* Ti3Ir2CoAl3 in P-62m: r2SCAN+rVV10 ΔE_f -0.80 eV/atom
* wolframite-type scandium orthotantalate: TPSS (remark: doubtful: it includes the strain energy of another functional's geometry) ΔE_f -3.22 eV/atom
* rhombohedral Ti2AlC in R-3m: r2SCAN+SOC ΔE_f -0.78 eV/atom
* tetragonal BaMg2AgSi in I4mm: WC ΔE_f -0.36 eV/atom